Simulation summary

Compound & Space group & Case & Method & Remark & Result \\
\hline
RbYIn2Cl6 & #146 & - & r2SCAN+rVV10 & - & reciprocal of the direction-averaged inverse hole effective mass 2.448 m0 \\
Sn5Se2I6 & #12 & - & rev-vdW-DF2 & - & reciprocal of the direction-averaged inverse hole effective mass 0.904 m0 \\
ScSbSe3 & #9 & - & DFT-LDA & - & reciprocal of the direction-averaged inverse hole effective mass 0.408 m0 \\
SnGe2SiO8 & #65 & -1.6% [010] uniaxial strain & r2SCAN meta-GGA & - & reciprocal of the direction-averaged inverse hole effective mass 1.380 m0; E_strained − E_unstrained 3.891 meV atom⁻¹; longitudinal stress in uniaxial tension (+) or compression (−) -7.888 GPa \\
Ta3N5 (tritantalum pentanitride) & #63 & -3% [100] uniaxial strain & r2SCAN meta-GGA & doubtful & reciprocal of the direction-averaged inverse hole effective mass 0.529 m0 \\
cubic double perovskite ScPb2TaO6 & - & - & AM05 & doubtful & reciprocal of the direction-averaged inverse hole effective mass 0.724 m0 \\
CH7N7O4 & #7 & biaxially strained by -3% in the (001) plane, cell otherwise fixed & rVV10 & doubtful & reciprocal of the direction-averaged inverse hole effective mass 4.049 m0 \\
GaBN2 & #115 & +2% [110] uniaxial strain & DFT-LDA & doubtful: the result may have an error that comes from the set-up or the analysis & reciprocal of the direction-averaged inverse hole effective mass 0.552 m0 \\
alpha-Bi2O3 & P21/c & +2% uniaxial strain along [100] & DFT (PBEsol) & - & reciprocal of the direction-averaged inverse hole effective mass 1.226 m0; E_strained − E_unstrained 1.150 meV atom⁻¹; longitudinal stress in uniaxial tension (+) or compression (−) 1.194 GPa \\
MgSnPSb & I212121 & - & r2SCAN meta-GGA & - & reciprocal of the direction-averaged inverse hole effective mass 0.229 m0 \\
Y2HfO5 & #63 & - & r2SCAN meta-GGA & - & reciprocal of the direction-averaged inverse hole effective mass 1.682 m0 \\
SnS2 & R-3m & - & rev-vdW-DF2 & - & reciprocal of the direction-averaged inverse hole effective mass 0.923 m0 \\
CuV2O6 (copper(II) metavanadate) & #2 & -1% [001] uniaxial strain & r2SCAN meta-GGA & doubtful & reciprocal of the direction-averaged inverse hole effective mass 4.586 m0 \\
RbBrF & I4/mmm & - & DFT (PBEsol) & - & reciprocal of the direction-averaged inverse hole effective mass 2.084 m0; Voigt–Reuss–Hill shear modulus 8.55 GPa; Hill-averaged Young's modulus 22.64 GPa; c11 31.36 GPa; c12 12.59 GPa \\
C3H8ClNO4 & #14 & under 1 GPa pressure & SCAN+rVV10 & doubtful & reciprocal of the direction-averaged inverse hole effective mass 4.060 m0 \\
ScOCl (scandium oxide chloride) & #59 & - & LDA (VWN) & doubtful & reciprocal of the direction-averaged inverse hole effective mass 0.876 m0 \\